Simulation summary

1. nickel indium gallium telluride (NiInGaTe₄) (I4̄): MACE-MPA-0 (machine-learned potential) bulk modulus K 30 GPa
2. calcium tin oxide (Ca₃Sn₂O₇) (I4/mmm): PET-MAD-S 1.6 (machine-learned potential) bulk modulus K 145 GPa
3. americium iodide (AmI₃) (P6₃/m): PBEsol bulk modulus K 20 GPa
4. magnesium bismuth oxide (MgBi₂O₆) (P3̄1m): r²SCAN bulk modulus K 110 GPa
5. Au₃TaS₃Te (R3m): PBEsol bulk modulus K 38 GPa
6. In₄Al₃Sb₂As₅ (R3m): PET-MAD-S 1.6 (machine-learned potential) bulk modulus K 56 GPa
7. Ga₂Al₂BAs₅ (P1), P1 ordering, 63% unlike pairs: MACE-MPA-0+D3(BJ) (machine-learned potential) bulk modulus K 80 GPa
8. intermetallic ScAgZnAl (F4̄3m): PBEsol bulk modulus K 101 GPa